Simulation summary

ordered Cs0.5Rb1.5PtBiSb (Amm2) (superlattice period 1 + 1) was studied in HSE, where its average distance from Sb to its 3 nearest neighbors equals 2.700 Å.